Computed values

Crystal  Case  Functional  Remark  Result
Ta at the coincidence interface of Cu(001) with TiN(001)  substituting for Cu 0.8 Å from the interface plane, one solute atom per 0.83 nm², matched at 13:9 surface cells, rotated by 33.7°, TiN strained by 1.5% and 1.5%  r2SCAN  not checked against measurements; an idealized interface, with no sites tried inside the TiN  segregation energy from a substitutional site in bulk Cu (negative if bound) -1.39 eV
Ar solute at the Cu(111)∥bcc-Ta(110) CSL interface  most compressed Cu site substituted, 0.78 nm² of interface per solute atom, supercell of 14:10 surface unit cells, rotated 10.2°, strain on Ta 3.1% and -2.7%  r2SCAN  not checked against measurements; an idealized interface, with no sites tried inside the Ta  segregation energy from a substitutional site in bulk Cu (negative if bound) 0.11 eV
Sc at the coincidence interface of Cu(111) with Ru(0001)  substituting on the most open Cu site, one solute atom per 0.72 nm², matched at 13:12 surface cells, rotated by 16.1°, Ru strained by -2.7% and -2.7%  r2SCAN  not checked against measurements; an idealized interface, with no sites tried inside the Ru  segregation energy from a substitutional site in bulk Cu (negative if bound) -0.70 eV
Zr segregated at the Σ7 (321)[-111] symmetric tilt grain boundary in fcc Cu  Cu substitutional site, 0.5 Å off the boundary plane, 1 solute/0.96 nm²  r2SCAN  this method missed its lab check  segregation energy from a substitutional site in bulk Cu (negative if bound) -0.71 eV
F at the coincidence interface of Cu(111) with Ti(0001)  substituting for Cu on the interface plane, one solute atom per 0.66 nm², matched at 4:3 surface cells, rotated by 30°, Ti strained by -0.6% and -0.6%  r2SCAN  not checked against measurements; an idealized interface, with no sites tried inside the Ti; the solute relaxes over 1 Å off that site  segregation energy from a substitutional site in bulk Cu (negative if bound) -1.84 eV
Cl at the coincidence interface of Cu(111) with two sheets of 2H-MoS2  1 solute per 1.04 nm², 19:12 surface unit cell match, twist angle 6.6°, MoS2 strain -0.2% and -0.2%  r²SCAN+rVV10  not checked against measurements; an idealized interface, with no sites tried inside the MoS2  segregation energy from a substitutional site in bulk Cu (negative if bound) (most stable site) -1.42 eV
tungsten at the coincidence-lattice interface of copper (111) with the nitrogen-terminated (0001) face of WC-type TaN  substitutional at the most loosely packed Cu site, 0.66 nm² per solute, 4:3 supercell matching, rotation 30°, in-plane strain in TaN of -0.6% and -0.6%  r2SCAN  not checked against measurements; an idealized interface, with no sites tried inside the TaN; the two sides sheared, so it depends on the coverage  segregation energy from a substitutional site in bulk Cu (negative if bound) 0.02 eV
germanium at the commensurate interface between Cu(111) and the Ta-terminated (0001) surface of trigonal Ta2N  1 solute per 0.72 nm², 13:9 surface unit cell match, twist angle 13.9°, Ta2N strain -1.2% and -1.2%  r2SCAN  not checked against measurements; an idealized interface, with no sites tried inside the Ta2N  segregation energy from a substitutional site in bulk Cu (negative if bound) (most stable site) -0.33 eV